Simulation summary

| Formula | Space group | System | Method | Remark | Result |
|---|---|---|---|---|---|
| Mg$_{13}$Mn | C2/m | (010) slab, 8.7 Å thick | r2SCAN | not the ground state | ⟨d$_{NN}$⟩ 2.963 Å; extent of the slab's atomic coordinates along the surface normal 7.408 Å; shortest nearest-neighbor distance 2.871 Å |
| LaAuCuGa$_{2}$ | P4/nmm | (110) slab, 6.5 Å thick | r2SCAN | - | ⟨d$_{NN}$⟩ 2.636 Å; extent of the slab's atomic coordinates along the surface normal 4.527 Å; shortest nearest-neighbor distance 2.344 Å |
| Ta$_{3}$V$_{2}$Mo$_{3}$ | Immm | (010) slab, 6.7 Å thick | r2SCAN | - | ⟨d$_{NN}$⟩ 2.656 Å; extent of the slab's atomic coordinates along the surface normal 4.520 Å; shortest nearest-neighbor distance 2.550 Å |
| TaNb$_{2}$ | Cmmm | (010) slab, 6.9 Å thick | r2SCAN | - | ⟨d$_{NN}$⟩ 2.801 Å; extent of the slab's atomic coordinates along the surface normal 4.588 Å; shortest nearest-neighbor distance 2.774 Å |
| PtCuAl | F$\bar{4}$3m | (110) slab, 10.2 Å thick | r2SCAN | - | ⟨d$_{NN}$⟩ 2.473 Å; extent of the slab's atomic coordinates along the surface normal 8.301 Å; shortest nearest-neighbor distance 2.445 Å |
| ordered WS$_{1.5}$Se$_{0.5}$ | Pc | two-dimensional (2D) nanosheet, 2 layers thick | HSE06+D3 | - | ⟨d$_{NN}$⟩ 2.410 Å; thickness excluding van der Waals radii 9.700 Å; mean spacing of neighbouring layers 6.428 Å |
| Pb$_{2}$Sn$_{2}$S$_{3}$Se | R$\bar{3}$m | (10$\bar{1}$0) slab, 6.0 Å thick | r2SCAN | - | ⟨d$_{NN}$⟩ 2.663 Å; extent of the slab's atomic coordinates along the surface normal 6.796 Å; shortest nearest-neighbor distance 2.390 Å |
| CaTl$_{3}$ | Pm$\bar{3}$m | (311) slab, 7.2 Å thick | r2SCAN | - | ⟨d$_{NN}$⟩ 3.211 Å; extent of the slab's atomic coordinates along the surface normal 5.739 Å; shortest nearest-neighbor distance 3.179 Å |
| SrPd2P4 | I4/mmm | (100) surface, 6.9 Å film | r2SCAN | - | ⟨d$_{NN}$⟩ 2.351 Å; extent of the slab's atomic coordinates along the surface normal 6.603 Å; shortest nearest-neighbor distance 2.179 Å |
| Tl5Cl3Br2 | C2/m | (010) surface, 8.8 Å film | HSE06 | - | ⟨d$_{NN}$⟩ 3.016 Å; extent of the slab's atomic coordinates along the surface normal 7.212 Å; shortest nearest-neighbor distance 2.895 Å |
| La$_{2}$NiAu$_{2}$ | C2/m | (001) slab, 10.5 Å thick | r2SCAN | - | ⟨d$_{NN}$⟩ 2.730 Å; extent of the slab's atomic coordinates along the surface normal 8.200 Å; shortest nearest-neighbor distance 2.563 Å |
| Sr$_{4}$Sb$_{2}$N | - | thin (100)-oriented layer, ~10 Å thick, indexed on the ordered crystal's axes, outermost Sb replaced by P | PBEsol | - | ⟨d$_{NN}$⟩ 2.771 Å; thickness excluding van der Waals radii 8.004 Å; distance from a substituted site to the nearest host atom in the film 3.007 Å |